Computed values

* a-TiO2 with a surface OH coverage of 4.1 per nm², reaction O-H* + MoCl5 → O-MoCl4* + HCl at a full inhibitor layer of trimethoxy(propyl)silane (bound by Si(nPr)(OMe)3 + H* → SiC5H13O2* + CH4O; 2.0 per nm²), lateral cell area 1.46 nm², under 10 Pa of gas: transition-state theory on HSE06-D3(BJ)//r2SCAN+rVV10 (remark: not checked against measurements; from a constrained structure, not a true saddle; one patch of a glass that a learned potential made; with estimated vibrations) activation energy of the reaction from the adsorbed state, from the local Arrhenius slope at 400 °C 0.81 eV, log10(k/s⁻¹) from the adsorbed state at 400 °C 5.2, log10 of the reaction probability at 400 °C -6.0
* Ca2AgSi3 (Fmmm), r2SCAN structure, axes a < b < c: DFT-r2SCAN Fermi velocity averaged over the Fermi surface 5.09 ×10⁵ m/s
* OH-containing amorphous SiO2 (OH/Si molar ratio 1/6, cell composition Si36O75H6), reaction Si-OH + H2O → Si-OH + H2O of one molecule with one Si-OH bond, at one 1.61 Å bond selected for a low transition-state energy, attacked Si coordinated by 4 O, leaving O by 1 H and 1 Si, Si–O–H angle 120°: PBE0-D3(BJ) on r2SCAN+rVV10 geometries (remark: the same calculation in r2SCAN+rVV10 missed its lab check on reaction energies; the glass is a bond-switching model; an exchange, so it measures only a rearrangement of the glass) ΔEr (free gas + empty glass → reacted glass + free gaseous byproduct, < 0 if favorable) -0.01 eV
* alpha-Al2O3, Al-site Cd (Cd_Al), spin-polarized, total moment 2 μB at charge state +1 and 1 μB at charge state 0: DFT-r2SCAN (remark: such energies were too low in their lab check) photon energy of vertical emission on electron capture at charge +1, if radiative 5.95 eV, vertical photoionization energy for hole emission from charge state +1 1.20 eV
* ZB InP, missing In atom (v_In), total magnetization (μB): 1 for q = 0, 2 for q = -1, metastable minimum for q = 0: HISS (remark: the same atoms are lower as another defect; may be a broken-symmetry spin state; the spin is unsure; this method missed its lab check) (0/-1) level relative to the valence band maximum 0.65 eV, (0/-1) level's depth below the conduction band minimum 1.08 eV
* low quartz (SiO2), C–F defect pair (C_O–F_i), ground-state configuration in each charge state: DFT-HSE06 (remark: not checked against measurements) Ω_rel at q = 0 18.1 Å3
* NiSi2 (Fm-3m), 0.2 at% Ni above stoichiometry: r2SCAN + transition-state theory with r2SCAN vibrations (remark: this method missed its lab check on diffusion in compounds; which defect holds an off-stoichiometry is unsure; leaves out a mechanism that could be faster) Ea(Df.u., 300 °C) for net transport of whole formula units, non-tracer 1.88 eV, lg(D/(cm²/s)) for net, non-tracer transport of entire formula units, T = 100 °C -30.8, lg(D/(cm²/s)) for net, non-tracer transport of entire formula units, T = 300 °C -21.9, lg(D/(cm²/s)) for net, non-tracer transport of entire formula units, T = 400 °C -19.4, Arrhenius prefactor of the formula-unit diffusivity for net mass transport, non-tracer 4e-06 cm²/s, activation volume describing the pressure dependence of the net-transport, non-tracer diffusivity of entire formula units 0.94 atomic volumes
* CH3CH2CHCH2_ad → CH3CH2CHCH_ad + H_ad on PtSi (011) (Si-terminated, axes b < a < c): harmonic transition-state theory on RPBE//rev-vdW-DF2 base-10 logarithm of the forward reaction rate constant in s⁻¹ at 200 °C -3.9, base-10 logarithm of the forward reaction rate constant in s⁻¹ at 300 °C -0.9, base-10 logarithm of the forward reaction rate constant in s⁻¹ at 400 °C 1.2, log10(k_rev/s⁻¹) at 300 °C, per site at unit coverages -2.7, base-10 logarithm of the reactive sticking coefficient at 300 °C -11.1
* initially bare Al(111), after adsorbing 21.8 O per nm², 0.83 nm² cell: r2SCAN+rVV10 (remark: a rebuilt layer, which a real surface needn't reach; from a provisional projection) baseline mean ICOHP per surviving Al–Al back bond, prior to modification, surface Al that goes on to bond 1 added O -1.71 eV, bond-averaged ICOHP for intact back bonds from surface Al with 1 added O to neighboring Al, after modification -1.77 eV
* monoclinic HfO2(001) between TaN(001) electrodes, N atom (bonded to 4 Ta at 2.06 to 2.20 Å; in the electrode's outer plane) in a stack: r2SCAN ΔSCF (remark: atoms' shifts narrowly missed their lab check; one small model of the interface; the stack has a lower, rebuilt form) N 1s binding energy relative to the Fermi level, calibrated to one measured line 397.11 eV, N 1s core-level shift relative to the mean binding energy inside the electrode -0.59 eV
* hydroxylated monoclinic ZrO2(-111), with 4.5 bridging OH per nm², reaction O-H* + Mo(NtBu)2(NMe2)2 → O-Mo(NtBu)(NHtBu)(NMe2)2* (Mo(NtBu)2(NMe2)2 = bis(tert-butylimido)bis(dimethylamido)molybdenum), 1.33 nm² cell: optB88-vdW//r2SCAN+rVV10 (remark: r2SCAN+rVV10 missed its lab check on barriers) ΔETS (vs. separated reactants) -1.81 eV
* an O vacancy near the interface of amorphous SiO2 on amorphous InGaZnO4 (model 2), 5.4 Å into the amorphous SiO2 from interface 1, total charge 0, reaction: Si-Si + H2O → Si-OH + H-Si: r2SCAN+rVV10 + transition-state theory with a kT/h prefactor (remark: one path at one site in one model; may include a change elsewhere in the stack; not checked against measurements) base-10 logarithm of the zero-point-corrected forward rate in s⁻¹ at 125 °C -16.0, base-10 logarithm of the zero-point-corrected forward rate in s⁻¹ at 400 °C -3.9, log10 of the reverse-reaction rate per second with zero-point vibrational energy correction, 125 °C -16.9, log10 of the reverse-reaction rate per second with zero-point vibrational energy correction, 400 °C -4.5
* LuOs2 (P63/mmc), (0001) top surface, current along [11-20], single crystal with fully diffuse surfaces: r2SCAN + a Boltzmann size-effect model (remark: not checked against measurements; its bulk resistivity comes from a calculation that missed its lab check; the mean free path is too short for Boltzmann transport to be reliable) ρ_film (5 nm, 295 K) 130 uOhm cm, ρ_film (10 nm, 295 K) 123 uOhm cm, ρ_film (20 nm, 295 K) 120 uOhm cm
* a 4-layer stack of WS2 in AbA BcB AbA BcB stacking, sites lettered from the bottom, anions in capitals, in an applied vertical field D/ε0, positive upward, atoms held fixed: r2SCAN+rVV10 (remark: not checked against measurements) out-of-plane electronic polarizability per unit area divided by ε_0 (slope of potential step vs. field) 20.40 Å
* amorphous MoO3 with 4.1 OH per nm² (a model of molybdenum's native oxide), carrying the product of O-H* + MoO2Cl2 → O-MoO2Cl* + HCl, reaction MoO2Cl* + H2 → (MoO2Cl·H2)* (with its H-H bond parted), surface cell area 1.46 nm²: optB88-vdW//r2SCAN+rVV10 (remark: not checked against measurements; a structure isn't fully relaxed; one patch of a glass that a learned potential made; the path was followed in a higher electronic state; the precursor's own reaction is doubtful) barrier height measured from the adsorbed state 1.72 eV, ΔETS (vs. separated reactants) 1.65 eV
* clean Si(001)-2×1 with a lateral cell of four dimers, reaction Si2H6(g) → Si2H5* + H* (dissociative adsorption) at the two atoms of one dimer (bare Si and bare Si), 1.18 nm² supercell: r2SCAN+rVV10 (remark: not checked against measurements) E_ads before reaction (negative = bound) -0.57 eV, reaction energy relative to the separated reactants -2.55 eV